DFT results

Compound; Case; Functional; Nitrogen-14 hyperfine interaction tensor eigenvalue closest to zero [MHz]; Principal component of A(¹⁴N) with the second-largest magnitude [MHz]; Largest-magnitude principal value of the ¹⁴N hyperfine tensor [MHz]; Core spin-polarisation contribution to the ¹⁴N Fermi contact term [MHz]
β-trisilicon tetranitride; silicon monovacancy, charge -3, spin 1/2, about Cs symmetry, nucleus: N with 3 Si at 1.73 Å, 2.81 Å from the atom with the most spin; HSE06; 0.50; 0.57; 3.26; -0.71
gallium mononitride (GaN); substitutional boron on the gallium site, charge +1, spin 1/2, about C3v symmetry, nucleus: N with 3 Ga at 1.93 Å, with the most spin; HSE06; -6.01; -6.01; 106; -38.1